Calculated properties

- GaIn5N6 [Pmm2, No. 25], +1.5% (001) biaxial strain: GGA-PBEsol calculated energy gap 0.00 eV
- CaAl2HfO6 [R32], at 12 GPa: HSE06 calculated energy gap 5.65 eV
- ordered SnS0.5Se1.5, nanosheet: r²SCAN calculated energy gap 1.17 eV
- YScInN3 [P3m1]: r²SCAN calculated energy gap 1.56 eV
- GaN [P6_3/mmc, No. 194]: GW (G0W0@PBE) calculated energy gap 2.41 eV [experimental value: GaN (2H, P63mc): band gap = 3.39 eV (direct)]
- RuNi2Cu [R3m], on the lattice of CoNi2Cu: GGA-PBEsol calculated energy gap 0.00 eV
- Zn2SSe [P3m1]: HSE06 calculated energy gap 2.44 eV
- HgZnAsBr [R3m, No. 160]: r²SCAN calculated energy gap 0.00 eV
- Sr2ZrTiO6 [I4/m]: mBJ calculated energy gap 3.66 eV
- NbFeBa2O6 [P4/mmm, No. 123], +3% (001) biaxial strain, out-of-plane dimension fixed: revTPSS (remark: not the ground state) calculated energy gap 0.00 eV
- anatase TiO2 [I41/amd], +2% uniaxial strain along [001], other dimensions held: HSE06 calculated energy gap 3.67 eV [experimental value: unstrained TiO2 (anatase, I41/amd): band gap = 3.2 eV]
- ZrSi2N4 [R3m, No. 160], +3.6% (0001) biaxial strain: HSE06@PBE calculated energy gap 3.54 eV
- SrHfNi2Sb2 [R3m]: MS2 calculated energy gap 0.00 eV
- Mn2PBr [P-6m2, No. 187], lattice parameters set to Cu2PBr values: GGA-PBE calculated energy gap 0.00 eV
- CuSe [P6_3/mmc, No. 194], atoms initially in the NiAs-type arrangement: GGA-PBE calculated energy gap 0.00 eV
- cubic TiBaO3, -1% [001] uniaxial strain: HSE06 calculated energy gap 3.20 eV [experimental value: unstrained TiBaO3 (Pm-3m): band gap = 3.41 eV (thermal gap from high-temperature equilibrium conductivity (above 600 C), conductivity minimum vs PO2)]